An ordered monolayer of the phosphonic acid C12H27O3P (R-PO(OH)2 → RPO3H* + ½ H2, R = dodecyl) on bare ZrN(100) (4.77 molecules per nm², 1 per cell) was studied in rev-vdW-DF2 (remark: this kind of calculation missed its lab check; such tilts were far too large), where its tilt of the tails from the surface normal equals 28 degrees. Within rev-vdW-DF2, an ordered monolayer of the alcohol C8H18O (R-OH → RO* + H*, R = octyl, H* on a surface anion) on bare monoclinic ZrO2(001) (3.73 molecules per nm², 1 per cell) (remark: this kind of calculation missed its lab check; such tilts were far too large) is found to have a tilt of the tails from the surface normal of 50 degrees. Within rev-vdW-DF2, an ordered monolayer of the carboxylic acid C13H26O2 (R-COOH → RCOO* + ½ H2, R = dodecyl) on bare WC(0001), ending in W (4.55 molecules per nm², 1 per cell) (remark: this kind of calculation missed its lab check; such tilts were far too large; a carboxylate has bent over, and binds through its carbon too) is found to have a tilt of the tails from the surface normal of 37 degrees. An ordered monolayer of the carboxylic acid C12H25NO2 (R-COOH → RCOO* + H*, R = 11-aminoundecyl, H* on a surface anion) on uncovered (10-10) surface of hexagonal wurtzite-type ZnO (2.98 molecules per nm², 1 per cell) was studied in rev-vdW-DF2 (remark: this kind of calculation missed its lab check; such tilts were far too large), where its tilt of the tails from the surface normal equals 57 degrees. An ordered monolayer of the carboxylic acid C7HF5O2 (R-COOH → RCOO* + H*, R = pentafluorophenyl, H* on a surface anion) on bare (0001)-oriented α-Al2O3 substrate (2.56 molecules per nm², 1 per cell) was studied in rev-vdW-DF2 (remark: this kind of calculation missed its lab check; such tilts were far too large), where its tilt of the tails from the surface normal equals 48 degrees. An ordered monolayer of the carboxylic acid C8H8O2 (R-COOH → RCOO* + ½ H2, R = benzyl) on pristine (110) facet of W (3.54 molecules per nm², 1 per cell) was studied in rev-vdW-DF2 (remark: this kind of calculation missed its lab check; such tilts were far too large), where its tilt of the tails from the surface normal equals 72 degrees. Within rev-vdW-DF2, an ordered monolayer of the carboxylic acid C8H8O2 (R-COOH → RCOO* + ½ H2, R = benzyl) on bare Co(0001) (3.17 molecules per nm², 1 per cell) (remark: this kind of calculation missed its lab check; such tilts were far too large) is found to have a tilt of the tails from the surface normal of 73 degrees. An ordered monolayer of the phosphonic acid C6H2F5O3P (R-PO(OH)2 → RPO3H* + ½ H2, R = pentafluorophenyl) on bare Rh(111) (2.68 molecules per nm², 1 per cell) was studied in rev-vdW-DF2 (remark: this kind of calculation missed its lab check; such tilts were far too large), where its tilt of the tails from the surface normal equals 4 degrees. An ordered monolayer of the thiol C18H38S (R-SH → RS* + ½ H2, R = octadecyl) on bare Re(0001) (3.81 molecules per nm², 1 per cell) was studied in rev-vdW-DF2 (remark: this kind of calculation missed its lab check; such tilts were far too large), where its tilt of the tails from the surface normal equals 47 degrees. Within rev-vdW-DF2, an ordered monolayer of the thiol C4H10S (R-SH → RS* + H*, R = butyl, H* on a surface anion) on bare rutile GeO2(110) (2.8 molecules per nm², 1 per cell) (remark: this kind of calculation missed its lab check; sensitive to the slab's thickness; such tilts were far too large) is found to have a tilt of the tails from the surface normal of 58 degrees. Within rev-vdW-DF2, an ordered monolayer of the alkene C6H12 (C-H* + R-CH=CH2 → C-CH2CH2R*, R = butyl) on diamond(111), with one H on each top C atom (3.65 molecules per nm², 1 per cell) (remark: this kind of calculation missed its lab check; such tilts were far too large) is found to have a tilt of the tails from the surface normal of 62 degrees. An ordered monolayer of the thiol C11H22S (R-SH → RS* + ½ H2, R = undec-10-enyl) on pristine (111) facet of Ir (3.93 molecules per nm², 1 per cell) was studied in rev-vdW-DF2 (remark: this kind of calculation missed its lab check; such tilts were far too large), where its tilt of the tails from the surface normal equals 47 degrees.